DFT results

crystal, symmetry, theory, result
hexagonal RbMgCO3F, "P-62m, No. 189", r2SCAN meta-GGA, quadrupole coupling size (Mg) 5.34 MHz; highest NQR line (Mg) 1.58 MHz; field gradient Vzz (F) 5.17 ×10²¹ V/m²; field gradient's asymmetry (F) 0.08
tetragonal MgSr2GeN, "P4/mmm, No. 123", r2SCAN meta-GGA, quadrupole coupling size (Mg) 33.0 MHz; highest NQR line (Mg) 9.91 MHz; field gradient Vzz (Ge) 15.7 ×10²¹ V/m²; field gradient's asymmetry (Ge) 0.00; quadrupole coupling size (Ge) 74.4 MHz; highest NQR line (Ge) 12.4 MHz
Ba2NpMoO6, I4/m, r2SCAN+U, quadrupole coupling size (Mo) 0.819 MHz; highest NQR line (Mo) 0.233 MHz
monoclinic Bi2AuBa4As2, "C2/m, No. 12", r2SCAN+rVV10, quadrupole coupling size (Bi) 858 MHz; highest NQR line (Bi) 132 MHz; field gradient Vzz (As) 12.4 ×10²¹ V/m²; field gradient's asymmetry (As) 0.15; quadrupole coupling size (As) 93.0 MHz; highest NQR line (As) 46.7 MHz